Calculated properties

- tetragonal Ag<sub>3</sub>Cu<sub>7</sub> (P4/mmm, tetragonal): PET-MAD-S 1.6 (machine-learned potential) (remark: without LO-TO splitting) highest zone-center phonon frequency 236 cm-1
- monoclinic Au<sub>3</sub>Cu<sub>7</sub> (C2/m, monoclinic): GGA-PBEsol (remark: without LO-TO splitting) highest zone-center phonon frequency 220 cm-1
- trigonal Mn<sub>2</sub>SnF<sub>6</sub> (P-31m, trigonal): GGA-PBEsol (remark: without LO-TO splitting) highest zone-center phonon frequency 395 cm-1
- Ga4BAs3Sb2 (R3m): GGA-PBEsol (remark: without LO-TO splitting) highest zone-center phonon frequency 538 cm-1
- hexagonal Nb<sub>4</sub>GaC<sub>2</sub>P (P-6m2, hexagonal): GGA-PBEsol (remark: without LO-TO splitting) highest zone-center phonon frequency 638 cm-1
- monoclinic TiMo<sub>8</sub> (C2/m, monoclinic): GGA-PBEsol (remark: without LO-TO splitting) highest zone-center phonon frequency 291 cm-1
- AgCuS6 (C2/m): rVV10 (remark: without LO-TO splitting) highest zone-center phonon frequency 467 cm-1
- tetragonal Ta<sub>8</sub>Au (I4/mmm, tetragonal): EAM (force field) (remark: without LO-TO splitting) highest zone-center phonon frequency 155 cm-1
- rhombohedral AgCrTe<sub>2</sub> (R-3m, rhombohedral): MACE-MPA-0 (machine-learned potential) (remark: without LO-TO splitting) highest zone-center phonon frequency 230 cm-1
- cubic TaMnCo<sub>2</sub> (Fm-3m, cubic): GGA-PBEsol (remark: without LO-TO splitting) highest zone-center phonon frequency 253 cm-1
- Sc4AgZn5 (P4/mmm): MACE-MPA-0 (machine-learned potential) (remark: without LO-TO splitting) highest zone-center phonon frequency 176 cm-1
- hexagonal Nb<sub>2</sub>Co<sub>3</sub>Sn (P6<sub>3</sub>/mmc, hexagonal): GGA-PBEsol (remark: without LO-TO splitting) highest zone-center phonon frequency 364 cm-1
- monoclinic NbCrTe<sub>5</sub> (P2<sub>1</sub>/m, monoclinic): GGA-PBEsol (remark: without LO-TO splitting) highest zone-center phonon frequency 244 cm-1
- CdGa2GeO6 (C2/c): GGA-PBEsol (remark: without LO-TO splitting) highest zone-center phonon frequency 793 cm-1
- Co3Pt (I4/mmm): MEAM (force field) (remark: without LO-TO splitting) highest zone-center phonon frequency 236 cm-1
- Ta2WCo9 (P-3m1): PET-OMat-S (machine-learned potential) (remark: without LO-TO splitting) highest zone-center phonon frequency 274 cm-1
- rhombohedral KBiSTe (R3m, rhombohedral): PET-OMAD-S (machine-learned potential) (remark: without LO-TO splitting) highest zone-center phonon frequency 205 cm-1
- tetragonal Pd<sub>7</sub>InGe<sub>2</sub> (I4/mmm, tetragonal): PET-OMAD-S (machine-learned potential) (remark: without LO-TO splitting) highest zone-center phonon frequency 245 cm-1
- orthorhombic ordered CdS<sub>0.4</sub>Te<sub>0.6</sub> (Imm2, orthorhombic): GGA-PBEsol (remark: without LO-TO splitting) highest zone-center phonon frequency 264 cm-1
- tetragonal Ti<sub>3</sub>NbFe<sub>2</sub> (P4/mmm, tetragonal): MACE-MPA-0 (machine-learned potential) (remark: without LO-TO splitting) highest zone-center phonon frequency 324 cm-1
- Tl2ZnSiTe4 (I-42m): PET-OMat-S (machine-learned potential) (remark: without LO-TO splitting) highest zone-center phonon frequency 338 cm-1
- tetragonal W<sub>2</sub>Al<sub>5</sub> (P4/mbm, tetragonal): EAM (force field) (remark: without LO-TO splitting) highest zone-center phonon frequency 283 cm-1
- Ta2NbMo8 (C2/m): GGA-PBEsol (remark: without LO-TO splitting) highest zone-center phonon frequency 263 cm-1
- monoclinic BaScAuSe<sub>3</sub> (P2<sub>1</sub>/m, monoclinic): GGA-PBEsol (remark: without LO-TO splitting) highest zone-center phonon frequency 251 cm-1
- orthorhombic CoCuInBi (Pmc2<sub>1</sub>, orthorhombic): GGA-PBEsol (remark: without LO-TO splitting) highest zone-center phonon frequency 218 cm-1
- rhombohedral Ga<sub>4</sub>BP<sub>4</sub>Sb (R3m, rhombohedral): MACE-MPA-0 (machine-learned potential) (remark: without LO-TO splitting) highest zone-center phonon frequency 462 cm-1
- rhombohedral Fe<sub>3</sub>AlGe (R-3m, rhombohedral): MACE-MPA-0 (machine-learned potential) (remark: without LO-TO splitting) highest zone-center phonon frequency 325 cm-1
- ScRhAs (P-62m): GGA-PBEsol (remark: without LO-TO splitting) highest zone-center phonon frequency 278 cm-1
- rhombohedral Ga<sub>2</sub>Al<sub>2</sub>NP<sub>3</sub> (R3m, rhombohedral): GGA-PBEsol (remark: without LO-TO splitting) highest zone-center phonon frequency 669 cm-1
- tetragonal Sr<sub>4</sub>AuGa (P4/mmm, tetragonal): GGA-PBEsol (remark: without LO-TO splitting) highest zone-center phonon frequency 122 cm-1
- monoclinic NbWS<sub>2</sub>Se<sub>2</sub> (C2/m, monoclinic): rVV10 (remark: without LO-TO splitting) highest zone-center phonon frequency 367 cm-1
- monoclinic Pb<sub>6</sub>S<sub>5</sub> (C2/m, monoclinic): PET-MAD-S 1.6 (machine-learned potential) (remark: without LO-TO splitting) highest zone-center phonon frequency 224 cm-1